Formula  Symmetry  Theory  Intraband plasma frequency [eV]  Root-mean-square Fermi velocity [×10⁵ m/s]  Electrical resistivity times electron MFP [×10⁻¹⁶ Ω m²]  Minimum plasma energy ħω_p [eV]  Maximum Drude plasma frequency [eV]  Electrical resistivity times electron mean free path (ρ·λ) for transport along the best axis [×10⁻¹⁶ Ω m²]
Ti2PuBaO6  #123  r2SCAN+U  2.30  2.75  29.3  2.25  2.33  28.0
Pt2Pd6Mn  #12  r²SCAN  3.79  2.45  10.3  3.46  4.25  8.31
Tb2ReB6  Pbam  r²SCAN  2.30  3.50  35.5  1.27  3.25  18.4
In2NbTi  #123  r²SCAN  3.66  4.47  17.5  3.30  3.83  16.1
Y6SnSi2Te3  C2/m  r2SCAN+rVV10  1.78  4.98  81.5  1.64  1.97  69.8
Co5Fe12Ce2  #166  r²SCAN  3.06  2.23  18.2  3.04  3.07  18.1
Rh2Ca2Sb  #15  r²SCAN  2.50  4.67  39.9  1.68  3.45  24.1
Zn4RuNi5  #123  r²SCAN  4.69  4.14  10.9  4.10  4.96  9.51